Calculated properties

corundum (Al2O3), chlorine atom occupying an oxygen lattice site neighboring the aluminum vacancy, charge -1, spin 1/2, about C1 symmetry, nucleus: Cl with 3 Al at 2.18 to 2.37 Å, part of the defect, 2.63 Å from the atom with the most spin; HSE06 (remark: the isotropic part lacks core polarization; in a test radical the isotropic part was over 25% off the all-electron value); principal ³⁵Cl hyperfine value (smallest in size): 29.2 MHz; principal ³⁵Cl hyperfine value (middle in size): 29.4 MHz; principal ³⁵Cl hyperfine value (largest in size): 66.4 MHz